- bulk InF3 (R-3c), etch reaction InF3(s) + 3 CH3OH(g) → In(OCH3)3(g) + 3 HF(g): ωB97M-V//r2SCAN+rVV10 (remark: only r2SCAN+rVV10 has a lab check's verdict) overall reaction energy per atom removed 4.59 eV
- (11-20) facet of α-AlF3, reaction Al* + 3 F* + CO(g) → Al vacancy + AlF3(CO)(g) at a top Al atom (originally bonded to 5 F), 1.39 nm² cell: r2SCAN+rVV10 (remark: not checked against measurements) overall reaction energy per atom removed 3.54 eV
- bulk crystalline LaF3 (P-3c1), etch reaction LaF3(s) + 2 H(Me2amd)(g) → LaF(Me2amd)2(g) + 2 HF(g) (Me2amd = N,N'-dimethylacetamidinate): ωB97M-V//r2SCAN+rVV10 (remark: only r2SCAN+rVV10 has a lab check's verdict) overall reaction energy per atom removed 5.66 eV
- F-covered bixbyite In2O3(111) with 3.4 F atoms per nm², reaction In* + 3 F* + 2 SiI4(g) → In vacancy + InFI2(g) + 2 SiFI3(g) at a top In atom (originally bonded to 3 O and 3 F), 1.78 nm² cell: r2SCAN+rVV10 (remark: this method missed its lab check on which materials etch) overall reaction energy per atom removed 3.50 eV
- (10-14) facet of NiCl2, reaction Ni* + 2 Cl* + PEt3(g) → Ni vacancy + NiCl2(PEt3)(g) at a top Ni atom (originally bonded to 5 Cl), 1.44 nm² cell: ωB97M-V//r2SCAN+rVV10 (remark: not checked against measurements; a structure isn't fully relaxed; another spin state is close in energy) overall reaction energy per atom removed 2.02 eV
- CuI(110), reaction Cu* + I* + pyridine(g) → Cu vacancy + CuI(py)(g) (py = pyridine) at a top Cu atom (originally bonded to 3 I), 1.52 nm² cell: RPBE//r2SCAN+rVV10 (remark: not checked against measurements; includes a rearrangement of the surface; the vacancy's form may be peculiar to r2SCAN+rVV10) overall reaction energy per atom removed 0.15 eV
- HfF4(100), reaction Hf* + 4 F* + 4 Sn(acac)2(g) → Hf vacancy + Hf(acac)4(g) + 4 SnF(acac)(g) at a top Hf atom (originally bonded to 6 F), 1.52 nm² cell: ωB97M-V//r2SCAN+rVV10 (remark: r2SCAN+rVV10 missed its lab check on which materials etch) overall reaction energy per atom removed 2.65 eV
- fluorinated α-Al2O3 (0001) surface with an F coverage of 10.2 nm⁻², reaction Al* + 3 F* + 3 HCl(g) → Al vacancy + AlCl3(g) + 3 HF(g) at a top Al atom (originally bonded to 3 F and 3 O), in a rebuilt form of the surface, 1.37 nm² cell: rev-vdW-DF2//r2SCAN+rVV10 (remark: r2SCAN+rVV10 missed its lab check on which materials etch; the starting site has a lower form; the surface has many rebuilt forms, and lower ones may exist) overall reaction energy per atom removed 4.75 eV